Simulation summary

At the ωB97M-V/SMD//B3LYP-D4 level, the second transition state in the aqueous cleavage of the Si-H bond of Si(SiH3)2(OH)-H (a cluster model of silicon) by NH2O⁻ (3 further explicit waters, etchant at 1 mol/L, associative path; at this point: Si-H breaks and 2 H transfers) shows a Si-H Wiberg bond order (bond to the leaving group) of 0.16, an intrinsic atomic orbital charge on the central Si of 1.00 e and an intrinsic atomic orbital charge on the leaving H of -0.34 e.
At the PBEsol level, the band of the C-H stretch of CH2 bonded to two C (the higher in wavenumber of 2 such; one mode per cell) at the reacting site after the step Ru(chd)(CO)3 → Ru(chd)(CO)2* + CO (chd = 1,3-cyclohexadiene) on hydroxylated alpha-Al₂O₃ (0001) carrying 15.3 × 10¹⁴ bridging OH/cm² (1.4 nm² supercell) (remark: not checked against measurements; the product may have lower forms) shows an infrared intensity (per cell, field normal to the surface) of 0.9 km/mol.
According to RPBE, near-interface V_O, amorphous SiO₂ on 1L MoS₂ (3.2 Å into the amorphous SiO2 from interface 1, total charge 0, reaction: Si-Si + H2O → Si-OH + H-Si) (remark: one path at one site in one model; an end point may not be fully relaxed; may include a change elsewhere in the stack; the reactants have a lower arrangement; not checked against measurements) has an energy of the initial state relative to the neutral site alone and H2O in the gas of 0.15 eV.
At the harmonic transition-state theory on r2SCAN+rVV10//rev-vdW-DF2 level, the loss of one F atom from adsorbed SiF₂CH₃ to the Pt(111) surface, leaving SiFCH₃* and F* (remark: the same calculation in rev-vdW-DF2 missed its lab check on barriers) shows a log10 of the forward rate constant in s⁻¹ (200 °C) of -4.5, a log10 of the forward rate constant in s⁻¹ (300 °C) of -1.5, a log10 of the forward rate constant in s⁻¹ (400 °C) of 0.6 and a log10 of the backward rate constant in s⁻¹ (300 °C, per site at unit coverages) of 10.8.
At the harmonic transition-state theory on RPBE//rev-vdW-DF2 level, the CH₂NH₂* → CH₂* + NH₂* step on the Ni/Si-terminated NiSi(010) slab (bulk axes ordered b < a < c) shows a log10 of the forward rate constant in s⁻¹ (200 °C) of 2.6, a log10 of the forward rate constant in s⁻¹ (300 °C) of 4.7, a log10 of the forward rate constant in s⁻¹ (400 °C) of 6.2 and a log10 of the backward rate constant in s⁻¹ (300 °C, per site at unit coverages) of -0.4.
At the r²SCAN level, an O atom (bonded to 2 Ga and 1 Zn; 2.40 Å from the defect) at interstitial H (charge -1; as H on metal; nearest metals Ga at 1.6 Å, Ga at 2.5 Å, Zn at 2.6 Å, Ga at 2.9 Å and Ga at 3.1 Å) in amorphous Ga-Zn oxide (Ga:Zn = 2:1) (remark: such values missed their lab check; a learned potential made the glass; usually not the lowest form at this charge) shows a quadrupole coupling C_Q of ¹⁷O of 5.76 MHz and a field-gradient asymmetry η of 0.89.
At the DD-r2SCAN level, the C-B pair (Cᵢ–B_Si) in 4H-SiC (ground-state configuration in each charge state) (remark: not checked against measurements) shows a relaxation volume (charge -1, Fermi level at the valence band top) of 2.1 Å³, a relaxation volume (charge -1, Fermi level at the conduction band bottom) of 1.7 Å³, a slope of the formation energy with tensile biaxial strain in the (001) plane (charge -1, Fermi level at the valence band top) of 22 meV/%, a slope of the formation energy with tensile strain under uniaxial stress along [100] (charge -1, Fermi level at the valence band top, minimum over orientations) of -58 meV/% and a slope of the formation energy with tensile strain under uniaxial stress along [100] (charge -1, Fermi level at the valence band top, maximum over orientations) of 141 meV/%.
According to transition-state theory on r2SCAN+rVV10, an individual sulfur adatom on the surface of monolayer 1T-ZrS₂ (remark: this method missed its lab check on barriers) has a rate per path of hopping in the easiest direction (25 °C) of 580 s⁻¹, a rate per path of hopping in the easiest direction (100 °C) of 67000 s⁻¹, a rate per path of hopping in the easiest direction (250 °C) of 1.5e+07 s⁻¹ and a rate per path of hopping in the easiest direction (400 °C) of 3e+08 s⁻¹.
At the HISS level, O vacancy near the amorphous La₂O₃/amorphous SiO₂ interface (0.3 Å into the amorphous SiO2 from interface 1, total charge +2, reaction: H in the O vacancy + H on a nearby anion → the vacancy + H2) (remark: one path at one site in one model; the H2 is bound to the site; a doubtful saddle; no saddle lies above both ends; the reactants have a lower arrangement; not checked against measurements) shows a forward barrier of 1.93 eV.
According to r²SCAN, the Si-Al pair (Si_Hf–Al_Hf) in ordered Hf₀.₅Zr₀.₅O₂ in Pc (-1 charge state, polar o-phase, Hf and Zr ordered on alternate (001) planes) has a Bader charge of O (one atom 0.8 Å from the defect's centre) of -1.58 e, a Bader charge of O (one atom 2.0 Å from the defect's centre) of -1.50 e, a Bader charge of O (mean over 2 atoms 2.3 Å from the defect's centre) of -1.42 e, a Bader charge of O (one atom 2.6 Å from the defect's centre) of -1.52 e, a Bader charge of O (one atom 2.8 Å from the defect's centre, the 3rd highest in value of 3 sorts there) of -1.51 e and a Bader charge of O (one atom 2.8 Å from the defect's centre, the 2nd highest in value of 3 sorts there) of -1.39 e.
According to HSE06, a regular Si-O bond adjacent to the HfO₂/Si(001) interface (0.1 Å into the Si from interface 2, the lower (001) face of Si against HfO2, total charge 0, reaction: Si-O + H2 → Si-H + H-O) (remark: one path at one site in one model; the products have a lower arrangement; not checked against measurements) has an energy of the final state relative to the neutral site alone and H2 in the gas of 1.87 eV.
According to r²SCAN, a Ga atom (bonded to 4 O; 3.51 Å from the defect) at an O vacancy holding one H (charge -1; as H on metal; the missing O was bonded to 2 In and 2 Ga; nearest metals Ga at 1.8 Å, In at 2.4 Å, Ga at 2.5 Å, In at 3.1 Å and In at 3.3 Å) in a-InGaZnO (In:Ga:Zn = 2:3:1) (remark: not checked against measurements; a learned potential made the glass; it may ionize in a larger cell; metals trap two of the electrons, and in HSE06 such forms are almost never as stable as charge +1; without the cell's charged background, about 0.2 eV higher per unit of positive charge; with the core hole its sign may differ) has an initial-state Ga 1s binding-energy shift (relative to its element's mean in the defect-free film) of 0.37 eV and an initial-state Ga 1s binding-energy shift (relative to the same atom without the defect) of 0.06 eV.